Within LAK on r²SCAN geometries, an In atom (bonded to 5 O at 2.04 to 2.27 Å) in a-InGaZnO<sub>4</sub> (cooling rate 3 K/ps) (quenched structure 1, no defects) (remark: such values missed their lab check, which had only other elements; a learned potential made the glass) is found to have a C_Q (e²qQ/h) of ¹¹⁵In of 188 MHz.